Calculated properties

an O vacancy near the interface of SiO2 on 4H-SiC(11-20), 4.0 Å into the amorphous SiO2 from interface 2, at a site bonded to 2 Si / DFT-r2SCAN (remark: one site in one model; shallow levels aren't counted) / stable charge with the Fermi level at the VBM of 4H-SiC: 2 e / stable charge with the Fermi level at the CBM of 4H-SiC: 0.00 e